monoclinic TlAgCd2S4 [Pc] | HSE | theoretical band gap 1.18 eV
O3-lithium chromium oxide | GGA-PBE | theoretical band gap 1.94 eV